First-principles data

compound; space group; functional; result
FrAmPo2; R-3m; r2SCAN+rVV10; density of states at the Fermi level with spin-orbit coupling 0.88 per eV per atom
rhombohedral Ir4MgSc3; No. 166; DFT-r2SCAN; "density of states at the Fermi level with spin-orbit coupling 0.32 per eV per atom; cohesion energy calculated with SO coupling 5.85 eV/atom"
orthorhombic BiGaBa2Sb; No. 59; r2SCAN+rVV10; density of states at the Fermi level with spin-orbit coupling 0.40 per eV per atom
orthorhombic Mo4TaHf; No. 65; DFT-r2SCAN; density of states at the Fermi level with spin-orbit coupling 0.49 per eV per atom